DFT results

* Cd$_2$Zn$_4$S$_5$Te (#143), (0001) in-plane biaxial strain of -1.5%: DFT-PBEsol hole eff. mass (directional harmonic avg.) 0.348 m_0, E$_{strained}$ − E$_{unstrained}$ 4.479 meV/atom, mean biaxial stress (tension positive) -1.926 GPa
* H$_2$InCl$_5$ (#1): RS-DDH theoretical E$_g$^dir 6.983 eV
* MgCdHgSe$_3$ (#20), at the lattice parameters of MgCdHgS$_3$: PET-MAD-S 1.6+D3(BJ) (machine-learned potential) Hill-averaged shear modulus G$_H$ 14.89 GPa, Hill Young's modulus E$_H$ 41.08 GPa, ν$_H$ 0.380, polycrystalline longitudinal sound velocity 3.423 km s⁻¹, aggregate shear-wave velocity V$_S$ 1.508 km s⁻¹, θ$_D$ from elastic constants 175.1 K
* Hg$_2$Cd$_4$S$_3$Se$_3$ (#156), at the lattice parameters of Hg$_2$Zn$_4$S$_3$Se$_3$: DFT-HSE06 effective mass of electrons 0.11 m_0
* Nb5Ir7 (Pmm2), +2.4% uniaxial strain along [010]: CHGNet 0.3.0 (machine-learned potential) E$_{strained}$ − E$_{unstrained}$ 2.388 meV/atom, σ$_{uniaxial}$ (tensile > 0) 1.879 GPa
* InSb (#187), at the lattice parameters of InBi: rev-vdW-DF2 N(E) within ~0.2 eV of E$_F$ 0.592 states/eV per atom, average Fermi velocity 8.744 10⁵ m/s
* CdAl$_4$SbAs$_3$Se (#6), (100) plane strained biaxially by +2.25%, remaining dimensions unchanged: mBEEF theoretical electronic band gap 1.3 eV
* MoAu$_3$Te$_4$ (#215): DFT (LDA) (remark: doubtful: it includes the strain energy of another functional's geometry) formation energy per atom 0.0 eV/atom
* HfV$_6$P$_4$ (#187): DFT (LDA) N(E) within ~0.4 eV of E$_F$ 0.879 states/eV per atom
* MoMn$_3$Pd$_{12}$ (#123), under 3 GPa: DFT-PBEsol unit-cell parameter a 3.846 Å, unit cell dimension c 15.38 Å, ρ 11.23 g cm⁻³, average nearest-neighbor distance ⟨d$_{NN}$⟩ 2.697 Å, shortest Mo–X distance (X in the first shell) 2.701 Å, longest Mo–neighbour distance in the first coordination sphere 2.719 Å
* Ni$_2$AuZn (#123), under 2.5 GPa: HISS (remark: doubtful: the cell isn't fully relaxed) cell volume per atom 14 Å³ per atom
* Li$_2$CaY$_3$S$_6$ (#12): DFT-r2SCAN N(E) within ~0.4 eV of E$_F$ 0.227 states/eV per atom, Hill-averaged shear modulus G$_H$ 40.10 GPa, Hill Young's modulus E$_H$ 98.52 GPa, ν$_H$ 0.228, polycrystalline longitudinal sound velocity 5.809 km s⁻¹, aggregate shear-wave velocity V$_S$ 3.447 km s⁻¹
* Co$_5$GaAs (#123): PET-OMat-S (machine-learned potential) formation energy per atom 0.0 eV/atom
* InGa$_4$P$_4$Sb (#44), (001) in-plane biaxial strain of -1%: PET-MAD-S 1.6+D3(BJ) (machine-learned potential) E$_{strained}$ − E$_{unstrained}$ 1.498 meV/atom, mean biaxial stress (tension positive) -1.102 GPa
* Mn$_2$Fe$_3$Co$_2$ (#8), shear strain of +5.4% between the [010] and [001] directions: PBEsol+DMFT maximum dynamically screened moment of a d shell in the paramagnetic state 2.010 μ_B, max. instantaneous d moment 2.717 μ_B
* CsNaBr2 (P4/nmm), -0.75% biaxial strain in the (001) plane: DFT-r2SCAN E$_{strained}$ − E$_{unstrained}$ 0.601 meV/atom, mean biaxial stress (tension positive) -0.303 GPa
* MnAu$_3$ (#139): DFT-HSE06 (remark: not the ground state; doubtful: it includes the strain energy of another functional's geometry) formation energy per atom -0.2 eV/atom
* CSe$_2$ (#136): r2SCAN+D3(BJ) cell volume per atom 31 Å³ per atom
* Cs2UO4 (Cmmm): DFT-PBEsol (remark: doubtful) effective mass of electrons 5.19 m_0
* Ta$_8$Cd (#139): PET-OMAD-S (machine-learned potential) bulk elastic modulus 173 GPa
* FrCrS$_2$ (#166), UUDD spin arrangement: r2SCANh highest spin magnetic moment among all atomic sites 2.806 μ_B, ΔE relative to the FM-initialised state 63.56 meV per Cr atom
* KTmO2 (R-3m): HSEsol theoretical electronic band gap 0.0 eV
* SnTe (#216): MS2 (remark: doubtful: it includes the strain energy of another functional's geometry) E − E(NiAs-type) 311.9 meV/atom
* Cd$_2$SbCl (#160): DFT-r2SCAN ρ 4.766 g cm⁻³, average nearest-neighbor distance ⟨d$_{NN}$⟩ 2.761 Å, unit-cell parameter a 4.719 Å, unit cell dimension c 20.71 Å, average nearest-neighbor distance at the 4-coordinate Sb site 2.734 Å